{"formula": "Ni2Pd2TiHf2Sb4", "sg": "No. 1", "case": "cobalt at the nickel position (Co_Ni) (site 1 of 2), substituted fraction x = 1/6", "xc": "HSE06", "substitution energy E_sub [eV]": 0.9}
{"formula": "Au6MgBa2Si", "sg": "No. 166", "case": "silver at the gold position (Ag_Au), substituted fraction x = 1/18", "xc": "r²SCAN+SOC", "remark": "doubtful: it includes the strain energy of another functional's geometry", "substitution energy E_sub [eV]": 0.6}
{"formula": "Ga4PdSc", "sg": "No. 11", "case": "germanium at the gallium position (Ge_Ga) (5-fold site), substituted fraction x = 1/16", "xc": "PBEsol", "substitution energy E_sub [eV]": 0.4}
{"formula": "ordered AlP0.5As0.5", "sg": "No. 187", "case": "silicon at the arsenic position (Si_As), substituted fraction x = 1/9", "xc": "r2SCAN", "substitution energy E_sub [eV]": 1.6}
{"formula": "zinc metasilicate ilmenite", "case": "tungsten at the silicon position (W_Si), substituted fraction x = 1/8", "xc": "HSE06", "remark": "doubtful: it includes the strain energy of another functional's geometry", "substitution energy E_sub [eV]": 4.8}
{"formula": "SnTi2ZrS8", "sg": "No. 10", "case": "gallium at the tin position (Ga_Sn), substituted fraction x = 1/4", "xc": "rVV10", "substitution energy E_sub [eV]": 0.1}
{"formula": "TiAgScS4", "sg": "No. 74", "case": "gallium at the titanium position (Ga_Ti), substituted fraction x = 1/4", "xc": "HSE06", "substitution energy E_sub [eV]": 3.8}
{"formula": "Cu2HgSnSTe3", "sg": "Cm", "case": "Cd substituting for Hg, 1 in 4", "xc": "PET-MAD-S 1.6 (machine-learned potential)", "substitution energy E_sub [eV]": -0.8}
{"formula": "ordered Hg0.75Zn0.25S0.5Se0.5", "sg": "No. 25", "case": "iodine at the sulfur position (I_S) (next to 4 Hg), substituted fraction x = 1/8", "xc": "MACE-MPA-0+D3(BJ) (machine-learned potential)", "substitution energy E_sub [eV]": -0.2}
{"formula": "Y2CN2O2", "sg": "No. 194", "case": "boron at the carbon position (B_C), substituted fraction x = 1/6", "xc": "PBEsol", "substitution energy E_sub [eV]": 1.1}
{"formula": "PtSeTe", "sg": "No. 12", "case": "gallium at the platinum position (Ga_Pt) (next to 6 Se), substituted fraction x = 1/12", "xc": "optB88-vdW", "remark": "doubtful: it includes the strain energy of another functional's geometry", "substitution energy E_sub [eV]": -0.5}
{"formula": "Ti2ZrC3", "sg": "No. 139", "case": "nitrogen at the carbon position (N_C) (next to 2 Ti and 4 Zr), substituted fraction x = 1/15", "xc": "PET-OMat-S (machine-learned potential)", "substitution energy E_sub [eV]": -2.5}
{"formula": "Al2GaIn3Sb6", "sg": "No. 3", "case": "silicon at the aluminum position (Si_Al), substituted fraction x = 1/4", "xc": "PBEsol", "remark": "doubtful", "substitution energy E_sub [eV]": 1.2}
{"formula": "VPt3", "sg": "Pm-3m", "case": "Ta substituting for Pt, 1 in 24", "xc": "r2SCAN", "substitution energy E_sub [eV]": -0.4}
{"formula": "In5Cu2Au2Ni6", "sg": "No. 156", "case": "cobalt at the nickel position (Co_Ni) (site 2 of 6), substituted fraction x = 1/18", "xc": "r2SCAN", "substitution energy E_sub [eV]": 0.6}
{"formula": "ZrCo5", "sg": "F-43m", "case": "Au substituting for Co (16-fold site), 1 in 20", "xc": "SevenNet-0 (machine-learned potential)", "substitution energy E_sub [eV]": -0.4}
{"formula": "Al2Ni2RhIrTi2", "sg": "No. 115", "case": "niobium at the titanium position (Nb_Ti), substituted fraction x = 1/8", "xc": "r²SCAN+SOC", "remark": "doubtful: it includes the strain energy of another functional's geometry", "substitution energy E_sub [eV]": 1.1}
{"formula": "FeSi-type RuSi", "sg": "P213", "case": "Se substituting for Ru, 1 in 16", "xc": "PBEsol", "remark": "doubtful", "substitution energy E_sub [eV]": 3.7}
{"formula": "Cu3NbSeTe3", "sg": "R3m", "case": "Bi substituting for Se, 1 in 4", "xc": "PBEsol", "substitution energy E_sub [eV]": 2.2}
{"formula": "Al4Y3Ge2", "sg": "No. 157", "case": "gallium at the germanium position (Ga_Ge), substituted fraction x = 1/6", "xc": "vdW-DF2", "remark": "doubtful: it includes the strain energy of another functional's geometry", "substitution energy E_sub [eV]": 0.1}
{"formula": "layered lithium trititanate", "case": "niobium at the titanium position (Nb_Ti) (site 3 of 3), substituted fraction x = 1/12", "xc": "r2SCAN", "substitution energy E_sub [eV]": 2.1}
{"formula": "damiaoite (In2Pt)", "case": "mercury at the indium position (Hg_In), substituted fraction x = 1/16", "xc": "r2SCAN", "substitution energy E_sub [eV]": 0.8}
{"formula": "Ir2AuZn3", "sg": "P4/mmm", "case": "Al substituting for Zn (next to 4 Au, 4 Ir and 6 Zn), 1 in 12", "xc": "r2SCAN", "substitution energy E_sub [eV]": -1.3}
{"formula": "BiHg4S2Cl5", "sg": "No. 4", "case": "zinc at the mercury position (Zn_Hg) (site 2 of 4), substituted fraction x = 1/8", "xc": "r2SCAN", "substitution energy E_sub [eV]": -1.1}
{"formula": "Sn3ZrS5Te3", "sg": "No. 156", "case": "bromine at the sulfur position (Br_S) (site 1 of 5), substituted fraction x = 1/15", "xc": "HSE06+D3(BJ)", "substitution energy E_sub [eV]": -0.2}
{"formula": "ZrTiTe4", "sg": "P2/m", "case": "In substituting for Ti, 1 in 4", "xc": "r²SCAN-L", "remark": "doubtful: it includes the strain energy of another functional's geometry", "substitution energy E_sub [eV]": 1.9}
{"formula": "TiCu3Zn4", "sg": "P4/mmm", "case": "Au substituting for Cu (site 2 of 3), 1 in 12", "xc": "HSE06", "remark": "doubtful: it includes the strain energy of another functional's geometry", "substitution energy E_sub [eV]": -0.5}
{"formula": "In4Pd5Pt4", "sg": "No. 2", "case": "gallium at the indium position (Ga_In), substituted fraction x = 1/8", "xc": "OFR2", "remark": "doubtful: it includes the strain energy of another functional's geometry", "substitution energy E_sub [eV]": -0.1}
{"formula": "Ru4NbY3", "sg": "No. 123", "case": "cobalt at the ruthenium position (Co_Ru) (8-fold site), substituted fraction x = 1/16", "xc": "HSE06", "remark": "doubtful: it includes the strain energy of another functional's geometry", "substitution energy E_sub [eV]": 1.0}
{"formula": "Pt2Te3", "sg": "R-3m", "case": "Pd substituting for Pt (next to 6 Te), 1 in 16", "xc": "PBEsol", "substitution energy E_sub [eV]": 0.2}
{"formula": "Mo3TaS7Se", "sg": "No. 156", "case": "phosphorus at the selenium position (P_Se), substituted fraction x = 1/4", "xc": "BEEF-vdW", "remark": "doubtful: it includes the strain energy of another functional's geometry", "substitution energy E_sub [eV]": 1.2}
{"formula": "chromium diarsenide", "sg": "No. 34", "case": "germanium at the arsenic position (Ge_As), substituted fraction x = 1/24", "xc": "PET-OMat-S (machine-learned potential)", "remark": "doubtful", "substitution energy E_sub [eV]": 0.5}